First-principles data

Within r²SCAN, interstitial H near the interface of Al2O3 on Al0.25Ga0.75N(0001) (5.0 Å into the Al0.25Ga0.75N from interface 2, the N face, (000-1), of Al0.25Ga0.75N against Al2O3, bonded to 1 Ga + 1 N at charge +1, bonded to 1 Al + 2 Ga at charge -1, Fermi level at the VBM of Al0.25Ga0.75N, against H2 molecules) (remark: one site in one model; not checked against measurements) is found to have a defect formation energy in charge state +1 of -0.19 eV, a defect formation energy in charge state 0 of 2.88 eV and a defect formation energy in charge state -1 of 4.41 eV.
An oxygen divacancy in β-Ga<sub>2</sub>O<sub>3</sub> (first O site 3-coordinate by Ga, mean 1.87 Å, second O site 3-coordinate by Ga, mean 1.87 Å, spin-only moments 1 μB (charge +1) and 0 μB (charge 0), charge +1 in a higher-lying local minimum) was studied in HISS + one-dimensional multiphonon theory with HSE06 coupling (remark: one charge is never the lowest (negative U); the host also self-traps holes; from an extrapolated curve; depends on where the coupling is taken; such values missed their lab check badly, and real capture can be far faster), where its σ<sub>p</sub> (direct multiphonon, 300 K, q = 0) equals 7.7e-19 cm².